crystal, symmetry, case, theory, density of states within about 0.4 eV of the Fermi level [states/eV per atom]
NiAl3, "Cmmm, orthorhombic", "neutral aluminum-site vacancy (next to 10 Al and 2 Ni), 32 atoms per supercell", r2SCAN, 0.409
Zr3NbC4, R-3m, -, PBEsol, 0.250